DFT results

Within r2SCAN+rVV10 with HSE06 band edges, interstitial Ge in GeO (germanium monoxide) (space group Pca2<sub>1</sub>) is found to have a ZPL (h⁺ capture at q = -1) of 1.79 eV, a reorganisation energy λ for hole capture by a centre of charge -1 of 0.65 eV, a luminescence band maximum for radiative capture of a hole by the defect with charge -1 of 1.14 eV and a PL FWHM (300 K, hole capture, initial charge -1) of 0.46 eV. Within r2SCAN with HSE06 band edges, Zn vacancy in MgZn3S4 (space group I-42m) (site 4d at 0 0.5 0.25) is found to have a ZPL energy for electron capture by the -1 charge state of 1.99 eV, a relaxation energy for electron capture in charge state -1 of 0.50 eV, an average phonon energy for electron capture in charge state -1 of 28 meV, a lower bound on the Huang–Rhys factor S for electron capture in charge state -1 of 17.6, a classical electron capture barrier ΔE<sub>b</sub> (initial charge -1) of 1.10 eV and an emission peak energy for radiative electron capture in charge state -1 of 1.49 eV.